Calculated properties

According to transition-state theory with Eckart tunneling on ωB97M-V//ωB97X-D3(BJ), the gas-phase formation of Pt(OH)2(CO)2 and CH4 from Pt(CH3)(OH)(CO)2 and H2O by protonolysis (remark: this method missed its lab check on rates) has a log10 of the rate constant in cm³ molecule⁻¹ s⁻¹ (100 °C, high-pressure limit) of -42.6, a log10 of the rate constant in cm³ molecule⁻¹ s⁻¹ (200 °C, high-pressure limit) of -36.7, a log10 of the rate constant in cm³ molecule⁻¹ s⁻¹ (300 °C, high-pressure limit) of -32.7 and a log10 of the rate constant in cm³ molecule⁻¹ s⁻¹ (400 °C, high-pressure limit) of -29.8.

According to transition-state theory with Eckart tunneling on PBE0-D3(BJ)//ωB97X-D3(BJ), the gas-phase protonolysis of the hfac ligand of Ir(hfac)(CO)2 by N2H4, forming Ir(NH2NH)(CO)2 and Hhfac (Hhfac: hexafluoroacetylacetone (enol), hfac: hexafluoroacetylacetonate) (remark: the same calculation in ωB97M-V missed its lab check on rates) has a log10 of the rate constant in cm³ molecule⁻¹ s⁻¹ (100 °C, high-pressure limit) of -21.7, a log10 of the rate constant in cm³ molecule⁻¹ s⁻¹ (200 °C, high-pressure limit) of -20.2, a log10 of the rate constant in cm³ molecule⁻¹ s⁻¹ (300 °C, high-pressure limit) of -19.3 and a log10 of the rate constant in cm³ molecule⁻¹ s⁻¹ (400 °C, high-pressure limit) of -18.6.

According to transition-state theory with Eckart tunneling on PBE0-D3(BJ)//ωB97X-D3(BJ), the ligand redistribution IrCl3(g) + SiH2I2(g) → IrCl2I(g) + SiH2ClI(g) (remark: not checked against measurements; overstated, as the saddle lies below the reactants; strong spin-orbit coupling is left out) has a log10 of the rate constant in cm³ molecule⁻¹ s⁻¹ (100 °C, high-pressure limit) of -9.8, a log10 of the rate constant in cm³ molecule⁻¹ s⁻¹ (200 °C, high-pressure limit) of -10.1, a log10 of the rate constant in cm³ molecule⁻¹ s⁻¹ (300 °C, high-pressure limit) of -10.9 and a log10 of the rate constant in cm³ molecule⁻¹ s⁻¹ (400 °C, high-pressure limit) of -11.5.

According to transition-state theory with Eckart tunneling on PW6B95-D3(BJ)//ωB97X-D3(BJ), the gas-phase formation of PH2SiH2Cl and HCl from SiH2Cl2 and PH3 by protonolysis (remark: the same calculation in ωB97M-V missed its lab check on rates) has a log10 of the rate constant in cm³ molecule⁻¹ s⁻¹ (100 °C, high-pressure limit) of -33.1, a log10 of the rate constant in cm³ molecule⁻¹ s⁻¹ (200 °C, high-pressure limit) of -28.9, a log10 of the rate constant in cm³ molecule⁻¹ s⁻¹ (300 °C, high-pressure limit) of -26.0 and a log10 of the rate constant in cm³ molecule⁻¹ s⁻¹ (400 °C, high-pressure limit) of -23.9.

At the transition-state theory with Eckart tunneling on r2SCAN-D4//ωB97X-D3(BJ) level, the ligand redistribution W(CH3)3Br2(g) + Al(CH3)3(g) → W(CH3)4Br(g) + Al(CH3)2Br(g) (remark: not checked against measurements; overstated, as the saddle lies below the reactants; strong spin-orbit coupling is left out) shows a log10 of the rate constant in cm³ molecule⁻¹ s⁻¹ (100 °C, high-pressure limit) of -15.1, a log10 of the rate constant in cm³ molecule⁻¹ s⁻¹ (200 °C, high-pressure limit) of -15.1, a log10 of the rate constant in cm³ molecule⁻¹ s⁻¹ (300 °C, high-pressure limit) of -15.1 and a log10 of the rate constant in cm³ molecule⁻¹ s⁻¹ (400 °C, high-pressure limit) of -15.0.

According to transition-state theory with Eckart tunneling on ωB97M-V//ωB97X-D3(BJ), the gas-phase abstraction Pt(CH3)2(cod) + NH2 → Pt(CH2)(CH3)(cod) + NH3 (cod: 1,5-cyclooctadiene) (remark: not checked against measurements) has a log10 of the rate constant in cm³ molecule⁻¹ s⁻¹ (100 °C, high-pressure limit) of -15.7, a log10 of the rate constant in cm³ molecule⁻¹ s⁻¹ (200 °C, high-pressure limit) of -15.3, a log10 of the rate constant in cm³ molecule⁻¹ s⁻¹ (300 °C, high-pressure limit) of -14.9 and a log10 of the rate constant in cm³ molecule⁻¹ s⁻¹ (400 °C, high-pressure limit) of -14.7.

According to transition-state theory with Eckart tunneling on PBE0-D3(BJ)//ωB97X-D3(BJ), the gas-phase oxidative addition of H2O to IrCl3 to form IrH(OH)Cl3 (remark: the same calculation in ωB97M-V missed its lab check on rates; may be far slower at low pressure; the pair may be trapped as a complex; strong spin-orbit coupling is left out) has a log10 of the rate constant in cm³ molecule⁻¹ s⁻¹ (100 °C, high-pressure limit) of -20.3, a log10 of the rate constant in cm³ molecule⁻¹ s⁻¹ (200 °C, high-pressure limit) of -18.9, a log10 of the rate constant in cm³ molecule⁻¹ s⁻¹ (300 °C, high-pressure limit) of -17.9 and a log10 of the rate constant in cm³ molecule⁻¹ s⁻¹ (400 °C, high-pressure limit) of -17.2.

According to transition-state theory with Eckart tunneling on PBE0-D3(BJ)//ωB97X-D3(BJ), the gas-phase protolysis Nb(N(CH3)2)5 + H2O2 → Nb(N(CH3)2)4(OOH) + HN(CH3)2 (remark: the same calculation in ωB97M-V missed its lab check on rates; part of the path wasn't followed, so the barrier may be higher; overstated, as the saddle lies below the reactants) has a log10 of the rate constant in cm³ molecule⁻¹ s⁻¹ (100 °C, high-pressure limit) of -11.8, a log10 of the rate constant in cm³ molecule⁻¹ s⁻¹ (200 °C, high-pressure limit) of -12.5, a log10 of the rate constant in cm³ molecule⁻¹ s⁻¹ (300 °C, high-pressure limit) of -12.9 and a log10 of the rate constant in cm³ molecule⁻¹ s⁻¹ (400 °C, high-pressure limit) of -13.2.

At the transition-state theory with Eckart tunneling on ωB97M-V//ωB97X-D3(BJ) level, the gas-phase abstraction Si(CH3)3(N(CH3)2) + Cl → Si(CH2)(CH3)2(N(CH3)2) + HCl (remark: overstated, as the saddle lies below the reactants) shows a log10 of the rate constant in cm³ molecule⁻¹ s⁻¹ (100 °C, high-pressure limit) of -10.2, a log10 of the rate constant in cm³ molecule⁻¹ s⁻¹ (200 °C, high-pressure limit) of -10.6, a log10 of the rate constant in cm³ molecule⁻¹ s⁻¹ (300 °C, high-pressure limit) of -10.8 and a log10 of the rate constant in cm³ molecule⁻¹ s⁻¹ (400 °C, high-pressure limit) of -11.0.

According to transition-state theory with Eckart tunneling on ωB97M-V//ωB97X-D3(BJ), the gas-phase ligand exchange via proton transfer RuCl4 + (CH3)2NNH2 → Ru(CH3N(CH3)NH)Cl3 + HCl (remark: this method missed its lab check on rates; in ωB97M-V at 300 °C it's limited by collisions, so only an upper bound; a ground state's spin is unsure; overstated, as the saddle lies below the reactants) has a log10 of the rate constant in cm³ molecule⁻¹ s⁻¹ (100 °C, high-pressure limit) of -9.5, a log10 of the rate constant in cm³ molecule⁻¹ s⁻¹ (200 °C, high-pressure limit) of -9.5, a log10 of the rate constant in cm³ molecule⁻¹ s⁻¹ (300 °C, high-pressure limit) of -9.6 and a log10 of the rate constant in cm³ molecule⁻¹ s⁻¹ (400 °C, high-pressure limit) of -10.1.

At the transition-state theory with Eckart tunneling on CCSD(T)//ωB97X-D3(BJ) level, the gas-phase formation of Al(CH3)2(PH2) and H2 from AlH(CH3)2 and PH3 by protonolysis (remark: the same calculation in ωB97M-V missed its lab check on rates) shows a log10 of the rate constant in cm³ molecule⁻¹ s⁻¹ (100 °C, high-pressure limit) of -23.5, a log10 of the rate constant in cm³ molecule⁻¹ s⁻¹ (200 °C, high-pressure limit) of -21.5, a log10 of the rate constant in cm³ molecule⁻¹ s⁻¹ (300 °C, high-pressure limit) of -20.1 and a log10 of the rate constant in cm³ molecule⁻¹ s⁻¹ (400 °C, high-pressure limit) of -19.0.

At the transition-state theory with Eckart tunneling on CCSD(T)//ωB97X-D3(BJ) level, the ligand redistribution SnH3Cl(g) + SiH4(g) → SnH4(g) + SiH3Cl(g) (remark: not checked against measurements; its basis overbinds saddles with such heavy atoms, so the barrier is probably too low) shows a log10 of the rate constant in cm³ molecule⁻¹ s⁻¹ (100 °C, high-pressure limit) of -35.0, a log10 of the rate constant in cm³ molecule⁻¹ s⁻¹ (200 °C, high-pressure limit) of -30.2, a log10 of the rate constant in cm³ molecule⁻¹ s⁻¹ (300 °C, high-pressure limit) of -27.0 and a log10 of the rate constant in cm³ molecule⁻¹ s⁻¹ (400 °C, high-pressure limit) of -24.7.

At the transition-state theory with Eckart tunneling on r2SCAN-D4//ωB97X-D3(BJ) level, the gas-phase silylation Ni(CH2CHCH2)Cp + SiHCl3 → Ni(SiCl3)Cp + CH3CHCH2 (remark: not checked against measurements; part of the path wasn't followed, so the barrier may be higher; needs a change of spin, so may be far slower) shows a log10 of the rate constant in cm³ molecule⁻¹ s⁻¹ (100 °C, singlet path, high-pressure limit) of -20.0, a log10 of the rate constant in cm³ molecule⁻¹ s⁻¹ (200 °C, singlet path, high-pressure limit) of -18.9, a log10 of the rate constant in cm³ molecule⁻¹ s⁻¹ (300 °C, singlet path, high-pressure limit) of -18.1 and a log10 of the rate constant in cm³ molecule⁻¹ s⁻¹ (400 °C, singlet path, high-pressure limit) of -17.6.

At the transition-state theory with Eckart tunneling on ωB97M-V//ωB97X-D3(BJ) level, the gas-phase ligand exchange via proton transfer Ta(CH3)3Cl2 + CH3C(O)OH → Ta(CH3C(O)O)(CH3)3Cl + HCl (remark: this method missed its lab check on rates) shows a log10 of the rate constant in cm³ molecule⁻¹ s⁻¹ (100 °C, high-pressure limit) of -14.9, a log10 of the rate constant in cm³ molecule⁻¹ s⁻¹ (200 °C, high-pressure limit) of -15.0, a log10 of the rate constant in cm³ molecule⁻¹ s⁻¹ (300 °C, high-pressure limit) of -15.0 and a log10 of the rate constant in cm³ molecule⁻¹ s⁻¹ (400 °C, high-pressure limit) of -14.9.

At the transition-state theory with Eckart tunneling on CCSD(T)//ωB97X-D3(BJ) level, the gas-phase formation of SiCl2(OCH3)2 and H2 from SiHCl2OCH3 and CH3OH by protonolysis (remark: the same calculation in ωB97M-V missed its lab check on rates) shows a log10 of the rate constant in cm³ molecule⁻¹ s⁻¹ (100 °C, high-pressure limit) of -31.7, a log10 of the rate constant in cm³ molecule⁻¹ s⁻¹ (200 °C, high-pressure limit) of -28.2, a log10 of the rate constant in cm³ molecule⁻¹ s⁻¹ (300 °C, high-pressure limit) of -25.9 and a log10 of the rate constant in cm³ molecule⁻¹ s⁻¹ (400 °C, high-pressure limit) of -24.2.

At the transition-state theory with Eckart tunneling on r2SCAN-D4//ωB97X-D3(BJ) level, the gas-phase protolysis MoCp2Cl2 + HI → MoCpCl2I + CpH (remark: the same calculation in ωB97M-V missed its lab check on rates; needs a change of spin, so may be far slower) shows a log10 of the rate constant in cm³ molecule⁻¹ s⁻¹ (100 °C, triplet path, high-pressure limit) of -29.5, a log10 of the rate constant in cm³ molecule⁻¹ s⁻¹ (200 °C, triplet path, high-pressure limit) of -26.1, a log10 of the rate constant in cm³ molecule⁻¹ s⁻¹ (300 °C, triplet path, high-pressure limit) of -23.8 and a log10 of the rate constant in cm³ molecule⁻¹ s⁻¹ (400 °C, triplet path, high-pressure limit) of -22.2.